{"formula": "Ba2Sc2O5", "sg": "P4/mmm", "xc": "r²SCAN with spin–orbit coupling", "relaxation-time-normalized electrical conductivity of the undoped crystal parallel to the a axis at 900 K [×10¹⁸ per Ω m s]": 6e-05, "intrinsic electrical conductivity in the c direction divided by the relaxation time at 900 K [×10¹⁸ per Ω m s]": 3e-05}
{"formula": "Ag2In2S5Zn", "sg": "Cm", "xc": "r²SCAN with spin–orbit coupling", "remark": "The undoped crystal's own electrons and holes change the coefficient by 10 μV/K or more up to 10¹⁸ per cm³ at 600 K and up to 10¹⁹ at 900 K, and the second set's often at heavier doping and lower temperature too. Those values, of which some even have their sign reversed, hang on the gap, and on giving electrons and holes the same relaxation time. r2SCAN usually makes a gap too narrow. HSE06 gives these bands a gap of 1.25 eV", "σ/τ (undoped, best-conducting axis, 300 K) [×10¹⁸ per Ω m s]": 2.4e-05, "intrinsic conductivity per relaxation time σ/τ at 300 K along the second most conductive axis [×10¹⁸ per Ω m s]": 1.6e-05, "undoped electrical conductivity over relaxation time along the third principal axis at 300 K [×10¹⁸ per Ω m s]": 1.5e-05}
{"formula": "TlSbP2S6", "sg": "P21", "xc": "r²SCAN with spin–orbit coupling", "σ/τ (undoped, best-conducting axis, 900 K) [×10¹⁸ per Ω m s]": 2e-05, "intrinsic conductivity per relaxation time σ/τ at 900 K along the second most conductive axis [×10¹⁸ per Ω m s]": 2e-05, "undoped electrical conductivity over relaxation time along the third principal axis at 900 K [×10¹⁸ per Ω m s]": 1.7e-05}
{"formula": "YP5", "sg": "P21/m", "xc": "HSE06 with spin–orbit coupling", "σ/τ (undoped, best-conducting axis, 300 K) [×10¹⁸ per Ω m s]": 2.4e-06, "intrinsic conductivity per relaxation time σ/τ at 300 K along the second most conductive axis [×10¹⁸ per Ω m s]": 1.7e-06}
{"formula": "AsNaS2", "sg": "P2_1/c", "xc": "HSE06 with spin–orbit coupling", "intrinsic conductivity normalised by the relaxation time τ at 900 K [×10¹⁸ per Ω m s]": 3.1e-05}
{"formula": "barium copper sulfur fluoride", "sg": "P4/nmm", "xc": "r²SCAN with spin–orbit coupling", "relaxation-time-normalized electrical conductivity of the undoped crystal parallel to the a axis at 900 K [×10¹⁸ per Ω m s]": 0.00014, "intrinsic electrical conductivity in the c direction divided by the relaxation time at 900 K [×10¹⁸ per Ω m s]": 2.5e-05}
{"formula": "P2PtSi3", "sg": "P1", "xc": "r²SCAN with spin–orbit coupling", "remark": "The undoped crystal's own electrons and holes change the coefficient by 10 μV/K or more up to 10¹⁹ per cm³ at 900 K, and the second set's often at heavier doping and lower temperature too. Those values hang on the gap, and on giving electrons and holes the same relaxation time. r2SCAN usually makes a gap too narrow. HSE06 gives these bands a gap of 1.00 eV", "σ/τ (undoped, best-conducting axis, 300 K) [×10¹⁸ per Ω m s]": 3.3e-06, "intrinsic conductivity per relaxation time σ/τ at 300 K along the second most conductive axis [×10¹⁸ per Ω m s]": 3e-06}
{"formula": "Cl2La3Si3", "sg": "C2/m", "xc": "HSE06 with spin–orbit coupling", "intrinsic conductivity per relaxation time σ/τ at 900 K along the second most conductive axis [×10¹⁸ per Ω m s]": 49}
{"formula": "ordered Hg0.8Cd0.2S", "sg": "P3m1", "xc": "r²SCAN with spin–orbit coupling", "remark": "The undoped crystal's own electrons and holes change the coefficient by 10 μV/K or more up to 10¹⁹ per cm³ at 300 K, up to 10²⁰ at 600 K and up to 10²⁰ at 900 K, and the second set's often at heavier doping and lower temperature too. Those values, of which some even have their sign reversed, hang on the gap, and on giving electrons and holes the same relaxation time. r2SCAN usually makes a gap too narrow", "intrinsic electrical conductivity in the c direction divided by the relaxation time at 300 K [×10¹⁸ per Ω m s]": 0.16, "intrinsic electrical conductivity in the c direction divided by the relaxation time at 600 K [×10¹⁸ per Ω m s]": 0.64, "intrinsic electrical conductivity in the c direction divided by the relaxation time at 900 K [×10¹⁸ per Ω m s]": 1.1}
{"formula": "AgCu2Se4V", "sg": "P-42m", "xc": "HSE06 with spin–orbit coupling", "intrinsic conductivity normalised by the relaxation time τ at 900 K [×10¹⁸ per Ω m s]": 0.00079}
{"formula": "WMo2Te6", "sg": "P3m1", "xc": "r²SCAN with spin–orbit coupling", "remark": "The undoped crystal's own electrons and holes change the coefficient by 10 μV/K or more up to 10¹⁸ per cm³ at 600 K and up to 10¹⁹ at 900 K, and the second set's often at heavier doping and lower temperature too. Those values hang on the gap, and on giving electrons and holes the same relaxation time. r2SCAN usually makes a gap too narrow. HSE06 gives these bands a gap of 0.87 eV", "relaxation-time-normalized electrical conductivity of the undoped crystal parallel to the a axis at 300 K [×10¹⁸ per Ω m s]": 7.9e-06, "intrinsic electrical conductivity in the c direction divided by the relaxation time at 300 K [×10¹⁸ per Ω m s]": 1.5e-06, "intrinsic electrical conductivity in the c direction divided by the relaxation time at 600 K [×10¹⁸ per Ω m s]": 0.0016, "intrinsic electrical conductivity in the c direction divided by the relaxation time at 900 K [×10¹⁸ per Ω m s]": 0.021}
{"formula": "BLa3O3S3", "sg": "P-1", "xc": "r²SCAN with spin–orbit coupling", "intrinsic conductivity normalised by the relaxation time τ at 900 K [×10¹⁸ per Ω m s]": 2.8e-05}